Cu$_{2}$Si (space group P$\bar{6}$2m, No. 189) by r2SCAN meta-GGA => average volume per atom 12.0 Å3/atom
C14 Laves phase NbFe$_{2}$ by r2SCAN meta-GGA => K$_{0}$ 174 GPa
Sc$_{5}$Sn$_{4}$ (space group Pnma, No. 62), (001) slab by r2SCAN meta-GGA => surface energy per unit area 1.19 J/m2
Fe$_{3}$Co$_{2}$ (space group R$\bar{3}$m, No. 166), double counting: fixed, kelvin: 600 by r2SCAN+DMFT at 600 K with a fixed double counting, paramagnetic => energy gap from paramagnetic DMFT 0.0 eV, maximum single-axis long-lived local moment of the paramagnetic phase from DMFT 2.16 μ_B, maximum DMFT instantaneous local moment √⟨m_z²⟩ 2.53 μ_B
TiGeSi (space group Cmcm, No. 63), (010) slab by r2SCAN meta-GGA => ΔE_O* (r2SCAN) 0.069 eV
4H-Ag (space group P6$_{3}$/mmc, No. 194) by r2SCAN meta-GGA => magnetization M 0.00 μB per atom
BaLaGaO$_{4}$ (space group P2$_{1}$2$_{1}$2$_{1}$, No. 19) by r2SCAN meta-GGA => magnetization M 0.00 μB per atom
Zn$_{3}$BeTe$_{4}$ (space group P$\bar{4}$3m, No. 215) by HSE06 hybrid DFT => theoretical band gap 2.78 eV
delafossite YCuO2 (space group R-3m), interstitial F by r2SCAN meta-GGA => single-atom fluorine binding energy in the host 2.63 eV, volume change on inserting one F atom -2.4 Å^3, total magnetic moment of the cell with one extra F atom relative to the pristine cell 1 μ_B
CuCd$_{2}$GaSe$_{4}$ (space group I$\bar{4}$2m, No. 121) by HSE06 with spin-orbit coupling => HSE06 direct–fundamental gap difference including SOC 0.00 eV, SOC-induced band gap narrowing (HSE06) 0.10 eV
Ag2HgGeTe2S2 (space group Fmm2), (001) surface by r2SCAN+rVV10 => surface energy per unit area 0.41 J/m2
Sr$_{8}$AlHf$_{7}$N$_{16}$ (space group C2/m, No. 12) by r2SCANh => density 8.13 g/cm3, formation energy with respect to competing phases 120 meV per atom